* single oxygen vacancy with an added NH unit near the amorphous SiO₂/amorphous InGaZnO₄ heterointerface, distance from interface 1 into the amorphous InGaZnO₄: 6.4 Å: HSE (remark: one site in one model; shallow levels aren't counted; the passivant doesn't stay bonded at the defect; includes a wider rearrangement of the stack) stable charge with the Fermi level at the VBM of amorphous InGaZnO4 4 e, stable charge with the Fermi level at the CBM of amorphous InGaZnO4 0.00 e
* N substituting for O, with F added, near the a-Al₂O₃/a-InGaZnO₄ interface, distance from interface 1 into the amorphous InGaZnO₄: 6.5 Å: r²SCAN (remark: one site in one model; shallow levels aren't counted; includes a wider rearrangement of the stack; its depth differs with its charge) stable charge with the Fermi level at the VBM of amorphous InGaZnO4 4 e, stable charge with the Fermi level at the CBM of amorphous InGaZnO4 -2 e